{"formula": "Rb2CoSe2", "sg": "Ibam", "case": "Fe substituting for Co, 1 in 6", "xc": "HSE", "remark": "not the ground state", "lattice constant a [Å]": 7.238, "lattice constant b [Å]": 13.74, "lattice constant c [Å]": 6.603, "mean distance from the doped site to its 4 nearest neighbours [Å]": 2.535, "change in volume per atom [%]": 0.308}